DFT results

amorphous In-Ga-Zn oxide (In:Ga:Zn = 3:2:1), O atom (neighbours Ga at 1.82 Å (which has 4 O), In at 2.08 Å (6 O), In at 2.14 Å (6 O)), defect-free, quenched sample 1 by r²SCAN ΔSCF (remark: not checked against measurements; a learned potential made the glass) => E$_{B}$(O 1s) − ⟨E$_{B}$(O 1s, defect-free film)⟩ -0.14 eV
wurtzite AlN (P6$_{3}$mc, No. 186), vacancy–Mg defect pair (V$_{N}$–Mg$_{Al}$), charge +2, atom: Al with 4 N at 1.83 to 2.20 Å and 1 Al at 2.63 Å, 2.6 Å from the defect by HSE06 ΔSCF on r²SCAN geometries (remark: such values missed their lab check, which had only other elements) => Al 2p core-electron binding energy shift (ΔCEBE) relative to the pristine lattice 1.43 eV
substitutional silicon impurity on a host site 4.0 Å below the stepped (321) face of molybdenum by r²SCAN+rVV10 on rescaled rev-vdW-DF2 geometries (remark: the same calculation in rev-vdW-DF2 missed its lab check on pure metals) => substitutional energy of Si at the Mo site (μ_Si and μ_Mo from the pure solids) -0.40 eV
gas-phase DEA reaction CFBr$_{2}$I + e⁻ → CFBr$_{2}$ + I⁻ by r²SCAN-D4//ωB97X-D3(BJ) (remark: not checked against measurements) => thermochemical threshold at 0 K -1.31 eV
w-GaN with 18.8% Hf and 6.25% compensating vacancies on the cation sublattice, zero external stress, single Ga$_{36}$Hf$_{9}$N$_{48}$ SQS cell, concerted ferroelectric switching via layered hexagonal geometry by r²SCAN+rVV10 => V$_{TS}$ per cation 23.07 Å3, saddle-point c/a ratio 1.373, calculated bandgap energy (at the transition state) 1.89 eV
rutile TiO2 with 2 Ga for Ti and 1 O vacancy in 8 formula units, lowest arrangement found, (110) film clamped to the lattice of IrO2, space group P1, the ideal rutile cell's axes a ≤ b, single domain at 0 K and fixed strain by LDA (remark: the same calculation in r2SCAN+rVV10 missed its lab check; for one orientation of the dopants; the cell is polar, so this may be a frozen ferroelectric's response; undoped rutile TiO2 comes out much too soft) => minimum principal static relative permittivity 43.1, median eigenvalue of the static permittivity tensor ε$_{s}$ 71.7, ε$_{static}$ (largest eigenvalue) 111
the aqueous oxidation of the Ge-Si bond of Ge(GeH3)(SiH3)(OH)-SiH3 (a cluster model of SiGe) by H2O2, 3 further explicit waters, etchant at 1 mol/L, multistep oxidation by ωB97M-V/SMD//B3LYP-D4 (remark: this method missed its lab check; no saddle was found, so a constrained structure stands in for it) => Gibbs free energy change ΔG on going from the separated reactants to the second TS (Ge–Si scission) at 25 °C 47.7 kJ mol⁻¹
Si(100)-(2×1), with one Cl on each dimer atom, reaction BuSH → SBu* + H* (by S-H scission, opening one of the surface's Si-Si bonds; BuSH = butanethiol), 1.18 nm² cell by optB88-vdW//r²SCAN+rVV10 (remark: not checked against measurements) => reaction energy to the adsorbed products, relative to the separated reactants -0.11 eV